α-gallium(III) nitride, As_N-F_i pair, charge 0, spin 1/2, about Cs symmetry, nucleus: Ga with 4 N at 1.97 to 2.01 Å and 1 F at 2.04 Å, 3.79 Å from the atom with the most spin, mean of 2 alike by r²SCAN on HSE06 geometries (remark: this charge is never the stable one; the isotropic part lacks core polarization; in a test radical the isotropic part was over 25% off the all-electron value) -> ⁶⁹Ga isotropic hyperfine coupling -13.5 MHz, ⁶⁹Ga anisotropic hyperfine parameter b (A∥ = a + 2b) 0.51 MHz
monoclinic gallium(III) oxide, Li_Ga-Li_i pair, charge 0, spin 1/2, on the Ga site with 4 O at a mean 1.84 Å, about C1 symmetry, nucleus: Ga with 4 O at 1.82 to 1.86 Å, 3.31 Å from the atom with the most spin by r²SCAN on HSE06 geometries (remark: a lower, rearranged state exists; the isotropic part lacks core polarization; in a test radical the isotropic part was over 25% off the all-electron value) -> ⁶⁹Ga isotropic hyperfine coupling -22.9 MHz, ⁶⁹Ga anisotropic hyperfine parameter b (A∥ = a + 2b) 0.62 MHz